Simulation summary

An O atom (bonded to 4 In; 3.53 Å from the defect) at interstitial H (charge +1; as a hydroxyl; nearest metals Zn at 2.5 Å, In at 2.7 Å, Ga at 3.2 Å, Ga at 3.4 Å and Zn at 3.5 Å) in amorphous InGaZnO4 of low density (5.24 g/cm³) was studied in r2SCAN (remark: not checked against measurements; a learned potential made the glass; without the cell's charged background, about 0.2 eV higher per unit of positive charge; with the core hole its sign may differ), where its O 1s XPS binding energy shift (initial-state approximation) referenced to the mean of all O sites in the defect-free film equals 0.37 eV and its defect-induced initial-state shift in the O 1s binding energy of the same atom equals 0.04 eV.